Calculated properties

In experiments on Cu0.5In2.5S4 (alloy, spinel, Fd-3m), the density is 4.85 g/cm³ (X-ray density). r2SCAN+rVV10 gives spinel CuIn5S8 a ρ of 4.87 g/cm3, a ΔE vs. competing phases of -15 meV/atom and a cohesive energy of 3.75 eV atom⁻¹.

DFT-r2SCAN predicts that SrLaAl6 (Amm2) has a ρ of 3.47 g/cm3, a ΔE vs. competing phases of 16 meV/atom, a cohesive energy of 3.77 eV atom⁻¹ and a density of states at the Fermi level of 0.34 per eV per atom.

DFT-r2SCAN predicts that Ca5Sb3Cl (P6_3/mcm) has a ρ of 3.94 g/cm3 and a cohesive energy of 3.68 eV atom⁻¹.

r2SCAN+rVV10 predicts that Li3AuRe4O8F16 (Pmm2) has a ρ of 5.50 g/cm3, a ΔE vs. competing phases of 68 meV/atom and a cohesive energy of 4.61 eV atom⁻¹.